Calculated properties

We ran HSE12s+SOC on Pb3Sn2Se5 (Immm) (remark: doubtful: the gap is so narrow that the bands may be crossed or inverted) and found that its calculated smallest direct gap is 0.090 eV.
We ran r²SCAN+rVV10 on ordered GeS0.5Te0.5Se (Cm, monoclinic) and found that its calculated smallest direct gap is 0.931 eV.